Calculated properties

Au3CaSn3 (P21/m)
functional: PET-MAD-S 1.6 (machine-learned potential)
average volume per atom: 23.8 Å³/atom

BaCa3Ge2 (Pmc21)
functional: PET-OMAD-S (machine-learned potential)
average volume per atom: 29.7 Å³/atom

CuPd4 (Fmmm)
functional: BEEF-vdW
average volume per atom: 15.1 Å³/atom

S3Sn8Te5 (Cm)
functional: r2SCAN+rVV10
average volume per atom: 29.9 Å³/atom

Cu4Zn2SiGeS8 (Amm2)
functional: PBEsol
average volume per atom: 18.0 Å³/atom

BiMnS2 (C2/m)
functional: HISS
remark: doubtful
average volume per atom: 22.6 Å³/atom

NiPtTi4 (P4/mmm)
functional: PBEsol
average volume per atom: 14.9 Å³/atom

Cs2I6K3Na (Cm)
functional: PBEsol
average volume per atom: 45.1 Å³/atom

Cu2V (P6/mmm)
functional: SevenNet-0 (machine-learned potential)
average volume per atom: 12.2 Å³/atom

Co3RuV4 (Im-3m)
functional: HSEsol
average volume per atom: 12.2 Å³/atom

NiIn6 (P4/mmm)
functional: MACE-MPA-0 (machine-learned potential)
average volume per atom: 24.2 Å³/atom

In4SSe (C2/m)
functional: PET-OMAD-S (machine-learned potential)
average volume per atom: 24.8 Å³/atom

Zn5CdSnO8 (Immm)
functional: AM05
average volume per atom: 11.2 Å³/atom

Pt2PuSi2 (P4/nmm)
functional: MACE-MPA-0 (machine-learned potential)
remark: not the ground state
average volume per atom: 17.7 Å³/atom

Cu4NiPdSi2 (Cmmm)
functional: PET-OMat-S (machine-learned potential)
average volume per atom: 12.2 Å³/atom

Au2InAlTe4 (I-42m)
functional: r²SCAN
average volume per atom: 31.7 Å³/atom